Ge5CdSe4Te2 (Pmm2, #25) | DFT (PBEsol) | formation energy -0.05 eV/atom
HfZrNb2O8 (Cm) | DFT-LDA | density of states within about 0.4 eV of the Fermi level 0.147 states/eV per atom